DFT results

a vacuum-separated ZrO2 (001) slab containing 6 cation planes and constructed from the antipolar orthorhombic structure (space group Pbca) (planes indexed in a 10.1 × 5.3 × 5.1 Å lattice, bare surfaces, 2 yttrium replacing zirconium and 1 oxygen vacancy per 53 Å² cell, dopants in the middle of the film) was studied in one-shot HSE06 on r²SCAN+rVV10 orbitals and geometries (remark: not checked against measurements; the doped film is only metastable; includes a rearrangement of a face), where its energy of solution of cubic bixbyite Y2O3 with formation of monoclinic ZrO2 equals 0.218 eV per Y.